First-principles data

| compound | case | functional | remark | q_Bader(Pt, reacting atom) at the TS [e] | q_Bader(O, reacting atom) at the TS [e] | q_Bader(F, reacting atom) at the TS [e] | q_Bader(H, reacting atom) at the TS [e] |
|---|---|---|---|---|---|---|---|
| Pt(111), with a quarter layer of O in fcc hollows (2×2) | etch step HF(g) → F (on 1 Pt) + H (on 1 O) (HF splitting its H-F bond, starting over Pt and O), in-plane supercell area: 1.07 nm2 | r2SCAN+rVV10 | its electronic state is in doubt | 0.10 | -0.83 | -0.71 | 0.71 |